Computed values

Calculations on Fe4Ni [No. 12] with GGA-PBEsol yield a modulus of elasticity in shear of 140 GPa and an E of 345 GPa.

Calculations on CaY2Se2S2 [P2/m] with r²SCAN yield a modulus of elasticity in shear of 33 GPa and an E of 80 GPa.

Calculations on UZrC2 [No. 166] with r²SCAN yield a modulus of elasticity in shear of 118 GPa and an E of 287 GPa.

With r2SCAN+U+rVV10, we obtain for Cu(IO3)2 (cupric iodate) [No. 11] a modulus of elasticity in shear of 26 GPa and an E of 64 GPa.

With r2SCAN+U, we obtain for YCrO3 (yttrium orthochromite) [No. 62] a modulus of elasticity in shear of 106 GPa and an E of 272 GPa.

With r²SCAN, we obtain for Pd5In2Al [No. 55] a modulus of elasticity in shear of 44 GPa and an E of 121.4 GPa.

Calculations on Fe5B6 [Cmmm] with r²SCAN yield a modulus of elasticity in shear of 163 GPa and an E of 397 GPa.

Calculations on FeWO4Cl [No. 129] with r2SCAN+U+rVV10 yield a modulus of elasticity in shear of 18 GPa and an E of 49 GPa.

Calculations on L12 Fe3Ga [Pm-3m] with r²SCAN yield a modulus of elasticity in shear of 62 GPa and an E of 166 GPa.

With r²SCAN, we obtain for Bi2Mg4O9 [No. 165] a modulus of elasticity in shear of 77 GPa and an E of 195 GPa.

With r²SCAN, we obtain for Cu2ZnSiSeS3 [No. 8] a modulus of elasticity in shear of 36 GPa and an E of 96 GPa.

Calculations on Sc4Ir7Ge6 [No. 229] with r²SCAN yield a modulus of elasticity in shear of 112 GPa and an E of 282 GPa.

Calculations on LiCaLaH6 [No. 143] with r²SCAN yield a modulus of elasticity in shear of 30 GPa and an E of 69 GPa.

Calculations on Ti5TaC6 [No. 12] with r²SCAN yield a modulus of elasticity in shear of 209 GPa and an E of 501 GPa.

Calculations on V3Cr2Ga [No. 164] with GGA-PBEsol yield a modulus of elasticity in shear of 90 GPa and an E of 237 GPa.

Calculations on Hf5Sn3 [No. 193] with r²SCAN yield a modulus of elasticity in shear of 53 GPa and an E of 140 GPa.

With r²SCAN, we obtain for HfMn [No. 227] a modulus of elasticity in shear of 75 GPa and an E of 180 GPa.

Calculations on ZrW7 [No. 229] with r²SCAN yield a modulus of elasticity in shear of 127 GPa and an E of 332 GPa.

Calculations on Ti8C5 [No. 166] with r²SCAN yield a modulus of elasticity in shear of 122 GPa and an E of 299 GPa.

Calculations on CaIr3Ga2 [No. 191] with r²SCAN yield a modulus of elasticity in shear of 82.2 GPa and an E of 213 GPa.

Calculations on InAl2N3 [No. 36] with r²SCAN yield a modulus of elasticity in shear of 104 GPa and an E of 262 GPa.

Calculations on Ce3As2N2 [No. 12] with r²SCAN yield a modulus of elasticity in shear of 43 GPa and an E of 111 GPa.

Calculations on ScCu3Ga2 [No. 194] with r²SCAN yield a modulus of elasticity in shear of 55 GPa and an E of 143 GPa.

With r²SCAN, we obtain for TiVS3 [P21/m] a modulus of elasticity in shear of 47 GPa and an E of 115 GPa.

With r²SCAN, we obtain for Co2Ge (dicobalt germanide) [No. 62] a modulus of elasticity in shear of 86 GPa and an E of 225 GPa.

Calculations on Ti2ZnAl [No. 123] with r²SCAN yield a modulus of elasticity in shear of 73 GPa and an E of 182 GPa.

Calculations on melilite Sr2CoGe2O7 with r²SCAN yield a modulus of elasticity in shear of 34 GPa and an E of 89 GPa.

With r²SCAN, we obtain for Mg2SnGeN4 [I-42m] a modulus of elasticity in shear of 78 GPa and an E of 199 GPa.

Calculations on Ruddlesden-Popper Sr3Mo2O7 with r²SCAN yield a modulus of elasticity in shear of 75 GPa and an E of 195 GPa.

With r²SCAN, we obtain for FeB (iron monoboride) [No. 63] a modulus of elasticity in shear of 180 GPa and an E of 437 GPa. In the lab, FeB (orthorhombic, Pnma) shows a Young's modulus of 600 GPa.

With r²SCAN, we obtain for DyNiAl2 [No. 63] a modulus of elasticity in shear of 63 GPa and an E of 157 GPa.

Calculations on PbCu2TeS2 [Cmc21] with GGA-PBEsol yield a modulus of elasticity in shear of 7 GPa and an E of 20 GPa.